Simulation summary

formula, symmetry, method, heat of formation [eV atom⁻¹]
KBiF6, P42/mcm, PBE, -2.20
Al2PAs, Pmn2_1, PBE, -0.56
Li9Bi2Sb, Immm, SevenNet-l3i5+D3(BJ) (machine-learned potential), -0.62
HfZr3TiN5, R3m, PET-MAD-S 1.6 (machine-learned potential), -1.95